[DFT-r2SCAN] NbB2 [P6/mmm, hexagonal], In diffusion via vacancies, on the Nb sublattice, in a pair with one Nb vacancy: Bader charge on In at the saddle point = 0.92 e, μ(In) at the transition state = 0 μB, relaxation volume at the saddle point = 7.6 Å^3, minimum In-B distance at the transition state = 2.34 Å, minimum In-Nb distance at the transition state = 2.58 Å
[DFT-HSE06] alpha-quartz SiO2 [P3221], C on O's site next to C on Si's site, in its lowest form at each charge (remark: depends on the cell's size; not checked against measurements): minimum principal component of the elastic dipole tensor for q = 0 (positive = expansive) = -14.2 eV, median of the three elastic dipole tensor eigenvalues for the defect with charge 0 (positive when the crystal tends to expand) = -0.5 eV, highest principal component of the elastic dipole tensor, P_max (charge state 0, positive for expansion of the host) = 7.4 eV
[rev-vdW-DF2] Cl adsorbed on the Si-terminated (112) surface of tetragonal MoSi2 with 6.5 preadsorbed Br atoms per nm², A = 1.24 nm² (remark: the surface itself rearranges; the layer has a lower arrangement that the search missed): Bader charge on the adsorbate (net) = -0.68 e, work function change upon adsorption, ΔΦ = -0.09 eV, top harmonic vibrational frequency of the adsorbed species = 271 cm⁻¹
[HSE06//r²SCAN+rVV10] initially bare monoclinic WO3(001), after adsorbing 3.7 HBr per nm², removal of one surface atom as WO2Br2(g), 1.08 nm² cell (remark: not checked against measurements; an upper bound): E_rem, lowest value among the sites found, any ligands sourced from the surface = 2.50 eV
[DD-r²SCAN] monoclinic HfO2 [P21/c, monoclinic], complex of Ca at the Hf position and H in an interstitial position (Ca_Hf–H_i), total magnetization (μB): 1 for q = 0, 0 for q = -1 (remark: one charge is never the lowest (negative U); such values missed their lab check): classical (Franck-Condon) emission energy for radiative electron capture at charge 0 = 3.88 eV
[binary-encounter-Bethe (BEB) theory on Hartree-Fock orbitals with an ωB97M-V threshold] gaseous BMe2(CH2Ph), name: (benzyl)dimethylborane (remark: this method missed its lab check): maximum total ionisation cross section by electron impact = 22.8 Å²
[DFT-PBEsol] B diffusion along the Σ3 (110) twist grain boundary in bcc W (remark: the same calculation in r2SCAN missed its lab check): relative stability of substitutional B (energy above the lowest-energy B state there) = 1.36 eV, energy of the B interstitial relative to the lowest-energy B configuration there = 0.00 eV
[optB88-vdW on rev-vdW-DF2 geometries] pristine Pd(111), ordered monolayer of the carboxylic acid C11H5F17O2 (R-COOH → RCOO* + ½ H2, R = 1H,1H,2H,2H-perfluorodecyl), grafting density 3.05 molecules/nm², 1 per simulation cell (remark: this kind of calculation missed its lab check; r2SCAN+rVV10's magnetism here may be an artefact; such changes were mostly too negative; noisy by about 0.05 eV): Φ_coated − Φ_uncoated = 0.63 eV
[r²SCAN+rVV10] 4-layer GaS in the AbbA-BaaB-AbbA-BaaB stacking order, stacking sequence read from the bottom up, capital letters denote anions: lattice constant a (taken from the isolated layer and kept fixed) = 3.576 Å
[HSE06 on r²SCAN+rVV10 geometries] tetragonal (P42/nmc) ZrO2 co-doped with 12.5 at.% Al and 6.25 at.% W (cation basis), relaxed lattice parameters and positions (zero stress), one Zr26Al4W2O64 SQS, no configurational averaging (remark: the same calculation in r2SCAN+rVV10 missed its lab check; the tetragonal cell is distorted, and is tetragonal only on average): relative energy (monoclinic phase = 0) = 15.7 meV per formula unit
[r²SCAN on r²SCAN+rVV10 geometries] Ru(0001) with 1 ML of H in fcc sites, C atom (in a molecule with no bond to the surface; bonded to 3 H and C; one of 3 alike) of intact adsorbed AlEt3, adsorbate coverage of 0.99 per nm²: ground-state QTAIM charge of C = -0.01 e, Bader charge on C in the core-hole state, including the charge of the hole = -1.08 e, Bader electrons gained by the adsorbate upon core-hole creation (overestimates the charge transfer) = 0.22
[DFT-HSE06] As vacancy near the interface of Al0.25Ga0.75As strained in-plane to the GaAs(001) lattice, d = 9.2 Å from interface 1 into GaAs, NN: 4 Ga (remark: one site in one model; a metastable level; the defect moves or rebonds away from this site; not converged with the cell's size; this method missed its lab check): vertical transition level relative to the valence band maximum of GaAs, q = -2 → -3 = 0.99 eV, reorganisation energy released in charge state -3 after vertical charge transition from -2 = 0.27 eV, vertical transition level relative to the valence band maximum of GaAs, q = -3 → -2 = 0.57 eV, reorganisation energy released in charge state -2 after vertical charge transition from -3 = 0.15 eV, total mass-weighted displacement, -2/-3 = 3.4 amu^½ Å
[PBE0-D3(BJ) on r²SCAN+rVV10 geometries] amorphous SiBCN containing 8 atomic percent hydrogen (modeled as Si28B24N54C8H10), reaction Si-C + CH3OH → Si-OCH3 + H-C of one molecule with one Si-C bond, minimum over the sampled bonds of this type (remark: barely checked against measurements; the glass is a bond-switching model; this glass's gap and easiest reactions may be those of defects; probably about 0.2 eV too low, to judge by coupled cluster on molecules; the molecule may have easier ways to react; the attacked bond doesn't fully break): transition-state energy relative to the gas-phase molecule and pristine glass = 0.07 eV
[r²SCAN on HSE06 geometries] monoclinic ZrO2 [P21/c], Ir on Zr's site, charge +3, spin 2, about C1 symmetry, nucleus: Zr with 7 O at 2.04 to 2.26 Å, 3.23 Å from the atom with the most spin: net unpaired spin inside the atomic Voronoi polyhedron = 0.001 electrons
[rev-vdW-DF2] unpassivated (010) face of β-Ga2O3, ordered monolayer of the carboxylic acid C13H26O2 (R-COOH → RCOO* + H*, R = dodecyl, H* on a surface anion), grafting density 1.46 molecules/nm², 1 per simulation cell: gauche defect count of the molecular tails = 0 per cell, mean number of adsorbate–substrate bonds = 2 per molecule, bond length ⟨r(O_mol–Ga_surf)⟩ = 1.94 Å
[B3LYP-D4/C-PCM with no outer waters] [Ca(C2H3O2)(OH)(H2O)4] dissolved in water, distorted capped octahedral, singlet, ligand bound by 2 carboxyl O; ligand, in any protonation state: acetate: shortest Ca–O bond distance to the ligand's carboxyl O = 2.435 Å, longest bonded Ca–O(carboxy) distance = 2.441 Å, Ca–O(hydroxide) bond distance = 2.302 Å, shortest bond distance between calcium and an aqua ligand = 2.396 Å, d_max(Ca–OH2) = 2.557 Å
[LAK ΔSCF on r²SCAN geometries] amorphous ternary oxide containing indium and gallium in a mole ratio of 1 to 2, O atom (neighbours Ga at 1.84 Å (which has 5 O), Ga at 1.94 Å (5 O), Ga at 2.16 Å (4 O); 2.45 Å from the defect) at an O vacancy holding two H (charge 0; as two H on metals; the missing O was bonded to 3 Ga; nearest metals Ga at 1.9 Å, Ga at 2.3 Å, Ga at 2.7 Å, Ga at 3.0 Å and Ga at 3.3 Å) (remark: not checked against measurements; a learned potential made the glass; includes a lasting rearrangement of the glass): O 1s core-level binding energy shift relative to the O average in the defect-free film = -0.39 eV
[PBEsol on HSE06 geometries] Si, complex of a substitutional Au atom and Cr in an interstitial position (Au_Si–Cr_i), charge +1, spin 1, about C3v symmetry, nucleus: Si with 4 Si at 2.35 to 2.36 Å, 8.21 Å from the atom with the most spin, mean of 3 alike (remark: may be spin-contaminated): net unpaired spin inside the atomic Voronoi polyhedron = -0.020 electrons
[r²SCAN molecular dynamics] clean amorphous InGaZnO4 after replacing O with 2 F at 7.7 nm⁻², recoil ejection of ZnF from the surface, kick along the outward normal to the group ZnF as a whole with ligands that it shared with its neighbours, which has 1 Zn-O, 3 Zn-F and 1 F-Ga bonds to the surface and whose Zn lies 1.01 Å below the highest atom, 1.16 nm² cell at 0 K, one trajectory after a recoil of 7.113 eV, the departing fragment being the kicked atoms with any ligands that hung on them, less any that have broken away (remark: may be off, as the trajectory didn't conserve energy well; a learned potential made the glass): local magnetic moment of the ejected fragment (atomic spheres) at 147.83 fs = 0.00 μB, local magnetic moment of the ejected fragment (atomic spheres) at 188.89 fs = 0.00 μB, local magnetic moment of the ejected fragment (atomic spheres) at 227.89 fs = 0.00 μB
[RPBE on r²SCAN geometries] NbN [P-6m2, hexagonal], Ge diffusion via vacancies, on the Nb sublattice, in a pair with one Nb vacancy (remark: not checked against measurements): solute–vacancy binding energy (positive = attractive) = 0.12 eV
[harmonic transition-state theory on rev-vdW-DF2] the reaction COH* → CO* + H* on Al-terminated Ni2Al3(10-11) (remark: this method missed its lab check on barriers): base-10 logarithm of the forward reaction rate constant in s⁻¹ at 200 °C = 0.3, base-10 logarithm of the forward reaction rate constant in s⁻¹ at 300 °C = 2.4, base-10 logarithm of the forward reaction rate constant in s⁻¹ at 400 °C = 3.8, log10 of the reverse reaction rate per site in s⁻¹ at unit coverages and 300 °C = -3.3
[RPBE//rev-vdW-DF2] the reaction NiCp(NO)* → Ni(cyclo[CCHCHCHCH])(NO)* + H* on Al/Ni-terminated NiAl(110) precovered with 2.1 CH3CH(CH2)CH3 per nm², 0.94 nm² cell: forward activation barrier from the adsorbed reactant = 1.84 eV, transition-state energy relative to the gas-phase reactant = 1.59 eV, change in apparent activation energy relative to the clean surface, both measured from the gas phase = 0.28 eV
[ωB97M-V//r²SCAN+rVV10] bare monoclinic ZrO2(-111), reaction Zr(CF3COO)3* + CF3COOH(g) → Zr(CF3COO)4* + H* (on O) at a top Zr atom (originally bonded to 6 O), 1.33 nm² cell (remark: not checked against measurements; a state may be metastable): ΔE_uptake of the ligand = -1.32 eV
[r²SCAN+rVV10] Si3N4(0001) (β phase, OH: 6.0 nm⁻², NH: 6.0 nm⁻²), N atom (in C8H25N4Zr; bonded to 2 C and Zr; accepting an H bond from O; one of 3 alike) of reacted Zr(NMe2)4 (turned into C8H25N4Zr (with H from the slab, on O)), adsorbate coverage of 0.67 per nm² (remark: the surface is metastable, as it has a lower form; other products may be lower): d_N-C = 1.46 Å, d_N-Zr = 2.14 Å, H···A hydrogen-bond length (accepted from O) = 1.81 Å, perpendicular height above the outermost heavy atom of the adsorbate-free substrate = 1.9 Å